Within PBEsol ΔSCF on r2SCAN+rVV10 geometries, an F atom (bonded to Mo; F-Mo 1.85 Å; one of 3 alike) of intact adsorbed MoF6 on hydroxyl-covered monoclinic HfO2(001) with a bridging OH density of 7.6 × 10¹⁴ cm⁻² (coverage 0.95 per nm²) (remark: its lab check passed, but had no case like this; at best metastable, as a reacted form is lower; less sure, as electrons probably drifted into a level that the hole pulls down) is found to have a core-level F 1s binding energy (from the vacuum level of the adsorbate-free surface, calibrated to one measured line) of 689.55 eV.